With PBEsol, we obtain for rhombohedral InBBi2 (space group R3m) a density of states within about 0.2 eV of the Fermi energy of 0.502 states/eV per atom and an average band velocity magnitude at EF of 6.825 10⁵ m/s.
Calculations on SnSeTe (space group P3m1) (on the lattice of PtSeTe) with rev-vdW-DF2 yield a density of states within about 0.2 eV of the Fermi energy of 0.398 states/eV per atom.